r2SCAN meta-GGA predicts that an In atom (bonded to 5 O; to 6 O without the defect; 2.37 Å from the defect) at an O vacancy (charge +2; the missing O was bonded to 2 In and 2 Zn; nearest metals Zn at 2.2 Å, In at 2.4 Å, In at 2.4 Å, Ga at 3.0 Å and Zn at 3.5 Å) in amorphous InGaZnO₄ (remark: such values missed their lab check, which had only other elements; a learned potential made the glass; includes a lasting rearrangement of the glass) has a ¹¹⁵In NMR quadrupolar coupling parameter C_Q of 332 MHz and an asymmetry ηQ of the quadrupole coupling tensor of 0.82.

r2SCAN meta-GGA gives an In atom (bonded to 6 O; 2.90 Å from the defect) at interstitial H (charge +1; as a hydroxyl; nearest metals Zn at 2.5 Å, Zn at 2.7 Å, Ga at 2.8 Å, In at 2.8 Å and In at 2.9 Å) in a-InGaZnO (In:Ga:Zn = 2:2:1) (remark: such values missed their lab check, which had only other elements; a learned potential made the glass) a ¹¹⁵In NMR quadrupolar coupling parameter C_Q of -242 MHz and an asymmetry ηQ of the quadrupole coupling tensor of 0.03.